formula, symmetry, system, theory, result
trigonal HfRuI6, P-31m, "+1.5% (0001) biaxial strain, out-of-plane dimension fixed", HSE06+D3, "calculated smallest direct gap 2.668 eV; energy relative to the unstrained cell 0.458 meV/atom; mean in-plane stress, positive in tension 0.178 GPa"
trigonal RbMgInCl6, P312, -, HSE06 hybrid DFT, calculated smallest direct gap 5.331 eV